{"formula": "Sc-doped layered hexagonal AlN (33.3% of cation sites, layers held flat)", "case": "ε_xx = ε_yy = -3% referred to the wurtzite phase's (0001) plane, one SQS realization, Al₃₂Sc₁₆N₄₈", "xc": "HSE06 on r2SCAN+rVV10 geometries", "remark": "not checked against measurements", "film energy relative to the wurtzite-type film [meV per formula unit]": 462.4}
{"formula": "clean CoSi₂(111) surface with Si–Co–Si trilayer termination", "case": "Cl atom (bonded to Mo) of intact adsorbed MoO2Cl2, adsorbed at an areal density of 0.91/nm²", "xc": "r2SCAN ΔSCF on r2SCAN+rVV10 geometries", "remark": "not checked against measurements; partly dissociated, with a bond stretched by over 18%", "Cl 2p3/2 XPS chemical shift referenced to Cl bonded to Mo in the free MoO₂Cl₂ molecule after addition of the adsorbate-free surface's work function [eV]": -4.07, "Cl 2p3/2 binding-energy shift excluding final-state relaxation, relative to Cl bound to Mo in gaseous MoO₂Cl₂ and aligned to the vacuum level by adding the adsorbate-free work function [eV]": -1.67, "final-state contribution to the Cl 2p3/2 core-level shift relative to Cl bonded to Mo in gas-phase MoO₂Cl₂, with the work function of the adsorbate-free surface added [eV]": -2.40}
{"formula": "TiN(111), with a full layer of O in the places of the next N, and H on one O in three", "case": "(cyclopentadienyl)tris(dimethylamido)hafnium adsorbed, 0.93 nm² cell", "xc": "r2SCAN+rVV10", "remark": "crowded by its periodic images", "Δμ per cell on adsorption (positive for positive end outward) [e Å]": 0.34, "adsorption-induced work function change [eV]": -0.66, "zero-point correction to the adsorption energy, ΔE_ZPE [eV]": 0.05, "ΔS_ads^harm at 250 °C, 1 bar [J/(mol K)]": -258}
{"formula": "low-density non-crystalline InGaZnO₄ (mass density 5.24 g/cm³)", "case": "Zn atom (bonded to 4 O; 3.74 Å from the defect) at interstitial H (charge -1; as H on metal; nearest metals Ga at 1.5 Å, Ga at 2.8 Å, Zn at 3.0 Å, Ga at 3.1 Å and Zn at 3.7 Å)", "xc": "r2SCAN", "remark": "not checked against measurements; a learned potential made the glass; usually not the lowest form at this charge; without the cell's charged background, about 0.2 eV higher per unit of positive charge; with the core hole its sign may differ", "initial-state Zn 1s core-level binding energy shift relative to the Zn average in the defect-free film [eV]": 0.03, "initial-state contribution to the Zn 1s binding energy shift, referenced to the same atom with no defect present [eV]": -0.02}
{"formula": "α-quartz SiO2", "sg": "P3221", "case": "C on Si's site next to Mg on Si's site, charge -2, C1 symmetry, local vibrational mode: the 3rd highest of 4, in a phonon gap", "xc": "r2SCAN", "remark": "its lab check passed, but had no case like this", "Δω_harm (¹²C→¹³C at defect C) [1/cm]": -5.6}
{"formula": "single Ca atom on free-standing graphene with a V4 pore formed by removing a C atom together with its three nearest neighbours, 6 rim atoms each capped by one H", "case": "at the first-order saddle point of the penetration path", "xc": "r2SCAN+rVV10", "perpendicular distance from the mid-plane of the sheet [Å]": 0.01, "Q_B(Ca) [e]": 1.50, "site-projected moment of Ca (Hirshfeld scheme) [μB]": 0.00, "total spin magnetic moment [μB]": 0, "nearest-neighbour Ca–H distance [Å]": 2.11, "nearest-neighbour Ca–C distance [Å]": 2.42}
{"formula": "reaction cyclo[C(CF3)CHC(CF3)OSiO]* → SiOC(CF3)(CHC(CF3)(O))* on Rh(211)", "xc": "harmonic transition-state theory on r2SCAN+rVV10//rev-vdW-DF2", "remark": "the same calculation in rev-vdW-DF2 missed its lab check on barriers; the slab's lower magnetic state isn't used", "log10 of the forward rate coefficient in s⁻¹ at 200 °C": 6.6, "log10 of the forward rate coefficient in s⁻¹ at 300 °C": 7.7, "log10 of the forward rate coefficient in s⁻¹ at 400 °C": 8.4, "log10(k_rev/s⁻¹) at 300 °C": 7.9}
{"formula": "C-covered Mo₅Si₃(110) surface with Si termination (atomic C adlayer)", "case": "supercell area of 1.01 nm²", "xc": "rev-vdW-DF2", "work function for an areal density of 1.0 adsorbates per nm² [eV]": 5.02, "layer-averaged Bader charge of the adsorbates at a surface density of 1.0 nm⁻² [e]": -1.40}
{"formula": "N2H4 adsorbed on W(110)", "xc": "rev-vdW-DF2", "remark": "this method missed its lab check", "adsorption energy ΔE_ads (exothermic negative) [eV]": -1.85, "formation energy with NH₃(g) and H₂(g) as reference states [eV]": 0.05}
{"formula": "gas-phase reaction SiH3(CH2Ph) → SiH3 + CH2Ph", "xc": "PBE0-D3(BJ)", "DH_298 (bond dissociation enthalpy) [kJ mol⁻¹]": 299.3, "ΔS_rxn at 298 K and 1 bar [J/(mol K)]": 162}
{"formula": "the aqueous half-reaction [RuO2F2(H2O)] + H2O + 2 e⁻ ⇌ [RuF2(OH)4]²⁻", "xc": "ωB97M-V/SMD//B3LYP-D4 with no outer waters and a literature proton hydration energy", "remark": "this method missed its lab check; the method's mean absolute error on like measurements is 0.49 V", "E° vs SHE [V]": 1.20}
{"formula": "alpha-titanium", "case": "Ag-vacancy complex, in the lowest-lying minimum on its diffusion path", "xc": "RPBE", "solute local moment [μB]": 0.0, "defect-induced magnetic moment change ΔM [μB]": 0.0}
{"formula": "gaseous HfF(NMe2)", "case": "name: (dimethylamido)fluorohafnium", "xc": "ωB97M-V//ωB97X-D3(BJ)", "Hf-centred 5d character of the orbital holding the additional electron in the structurally relaxed anion [%]": 91, "excess-electron orbital weight outside the occupied free-atom shells (relaxed anion) [%]": 9, "RMS radius of the excess-electron orbital in the relaxed anion [Å]": 1.7}
{"formula": "SiH₃⁻ + Co DEA channel of gaseous Co(SiH₃)", "xc": "CCSD(T)//ωB97X-D3(BJ)", "remark": "not checked against measurements", "thermodynamic threshold energy at 0 K [eV]": 1.20}
{"formula": "the reaction SiHI* → SiI* + H* on Ni/Si-terminated NiSi(010) (axes b < a < c)", "xc": "r2SCAN+rVV10//rev-vdW-DF2", "remark": "the same calculation in rev-vdW-DF2 missed its lab check", "intrinsic activation energy of the surface step, from the adsorbed reactant [eV]": 0.52}
{"formula": "monoclinic hafnium(IV) oxide", "case": "defect pair of the O vacancy and Ti substituting for Hf, charge state +2, at the O site coordinated by 3 Hf at 2.04–2.14 Å", "xc": "r2SCAN", "remark": "such values missed their lab check, which had only other elements; the frozen core may make Hf's shifts 10 to 20% too large", "initial-state Hf 4f core-level shift ΔE_B with respect to the perfect crystal for the atom at 2.8 Å from the defect centre [eV]": 0.54, "initial-state Hf 4f core-level shift ΔE_B with respect to the perfect crystal for the atom at 3.3 Å from the defect centre [eV]": 0.51, "initial-state Hf 4f BE shift vs. pristine bulk (one atom at 3.8 Å from the defect center, lower-valued of 2 distinct environments there) [eV]": 0.34, "initial-state chemical shift of the hafnium 4f binding energy, referenced to the perfect lattice, for the atom with the higher value of 2 distinct kinds lying 3.8 Å from the centre of the defect [eV]": 0.60, "initial-state Hf 4f core-level shift ΔE_B with respect to the perfect crystal for the atom at 4.4 Å from the defect centre [eV]": 0.18}
{"formula": "perovskite cell of 4 SrTiO₃ units with 1 of its strontium atoms replaced by barium", "case": "epitaxial (111) film, misfit strain +2%, Pm symmetry", "xc": "r2SCAN+rVV10", "remark": "not checked against measurements; for one orientation of the dopants", "effective coordination number of Sr": 11.6, "maximum strontium offset with respect to its site in the ideal structure [Å]": 0.15, "average distance from Ti to its bonded neighbors [Å]": 1.951, "shortest bond distance involving titanium [Å]": 1.858, "effective coordination number of Ti": 5.4, "maximum titanium offset with respect to its site in the ideal structure [Å]": 0.18}
{"formula": "tetragonal titanium trialuminide", "sg": "I4/mmm", "case": "random substitution of aluminum by titanium, D0₂₂-type, defect concentration 8% on the aluminum sublattice, 6.2 per 100 sites overall, no phonons, direction-averaged", "xc": "r2SCAN + Kubo-Greenwood on PBEsol geometries", "remark": "not checked against measurements", "residual resistivity ρ_0 [uOhm cm]": 132, "specific residual resistivity of the defects ρ_0/c [μΩ cm per % of sites]": 21}
{"formula": "second intermediate in the aqueous cleavage of the Si-O bond of Si(OSiH3)2(OH)-OSiH3 (a cluster model of SiO2) by water (helped by ethylenediamine)", "case": "3 further explicit waters, etchant at 1 mol/L, associative path; at this point: adduct", "xc": "B3LYP-D4/C-PCM", "Si–O(leaving group) distance [Å]": 1.773}
{"formula": "amorphous 1:4:1 indium-gallium-zinc oxide", "case": "O atom (bonded to 2 In and 2 Zn; to 2 In and 1 Zn without the defect; 2.79 Å from the defect) at interstitial H (charge -1; as H on metal; nearest metals Ga at 1.6 Å, Zn at 2.5 Å, Ga at 2.7 Å, In at 2.9 Å and In at 3.3 Å)", "xc": "r2SCAN", "remark": "not checked against measurements; a learned potential made the glass; usually not the lowest form at this charge; without the cell's charged background, about 0.2 eV higher per unit of positive charge; with the core hole its sign may differ", "initial-state O 1s core-level binding energy shift relative to the O average in the defect-free film [eV]": 0.08, "initial-state contribution to the O 1s binding energy shift, referenced to the same atom with no defect present [eV]": 0.07}
{"formula": "isolated neutral Cr–Bi atom pair", "case": "lowest-energy state found, zero impact parameter, as a function of c.m. collision energy", "xc": "scalar-relativistic PBE0", "remark": "not checked against measurements", "minimum approach distance at an energy of 300 eV [Å]": 0.903, "minimum approach distance at an energy of 1000 eV [Å]": 0.659, "minimum approach distance at an energy of 3000 eV [Å]": 0.4753}
{"formula": "parallel-plate capacitor of wurtzite-type AlN(0001) with both Rh(111) plates grounded", "case": "monodomain ferroelectric 8 cation layers thick, fcc Rh constrained to its in-plane lattice, abrupt interfaces", "xc": "TASK on r2SCAN+rVV10 geometries", "remark": "the same calculation in HSE06 missed its lab check", "electron Schottky barrier height with polarization pointing away from the interface [eV]": 4.28, "n-type Schottky barrier with polarisation pointing towards the interface [eV]": 4.18, "p-type Schottky barrier with polarisation pointing away from the interface [eV]": 1.73, "depth of the valence-band maximum below the electrode Fermi level (P toward the interface) [eV]": 1.83}
{"formula": "H₂S adsorbed on H-terminated Si(100)-(2×1) with one H per dimer atom", "case": "molecular adsorption, coverage 0.85 nm⁻²", "xc": "RPA@PBEsol//r2SCAN+rVV10", "remark": "not checked against measurements", "adsorbate binding energy E_b (more negative = stronger binding) [eV]": -0.14}
{"formula": "amorphous In-Ga-Zn oxide (In:Ga:Zn = 3:1:1)", "case": "O atom (bonded to 1 In, 1 Ga and 1 Zn; 2.38 Å from the defect) at an O vacancy holding two H (charge 0; as two H on metals; the missing O was bonded to 1 In and 3 Zn; nearest metals Zn at 1.9 Å, Zn at 2.1 Å, In at 2.1 Å, Zn at 2.8 Å and Zn at 3.3 Å)", "xc": "r2SCAN", "remark": "such values missed their lab check; a learned potential made the glass", "NQCC C_Q for ¹⁷O [MHz]": 4.17, "asymmetry η_Q of the quadrupole coupling tensor": 0.50}